First-principles data

We ran r2SCAN+rVV10 on a short-circuited thin-film capacitor of (001)-oriented P4mm BaTiO3 contacted by the SrO planes of two SrRuO3(001) electrodes (17 cation planes thick, ending in TiO2, cubic perovskite SrRuO3 strained to fit the film, abrupt single-domain model, with Hf in place of all the outermost cations at its top interface, polarized toward the top interface, at the interface that the polarization points toward) (remark: not checked against measurements) and found that its areal density of Hf(film)–Sr(electrode) contacts is 25.4 per nm², its closest Hf(film)···Sr(electrode) contact is 3.54 Å, its mean interfacial bond length between film Hf and electrode Sr is 3.54 Å, its areal density of Ba(film)–Sr(electrode) contacts is 6.4 per nm², its closest Ba(film)···Sr(electrode) contact is 4.35 Å and its mean interfacial bond length between film Ba and electrode Sr is 4.35 Å. When a short-circuited metal-ferroelectric-metal stack of orthorhombic Pca2_1 HfO2(001) with SrO-terminated SrVO3(001) on both sides (8 cation planes thick, cubic perovskite SrVO3 strained to fit the film, abrupt single-domain model, polarization counted from cubic fluorite, at the interface that the polarization points toward) is calculated with r2SCAN+rVV10 (remark: not checked against measurements; the electrode is strained by up to 7.2%), the areal density of Hf(film)–Sr(electrode) contacts is 30.6 per nm², the closest Hf(film)···Sr(electrode) contact is 3.55 Å and the mean interfacial bond length between film Hf and electrode Sr is 3.66 Å.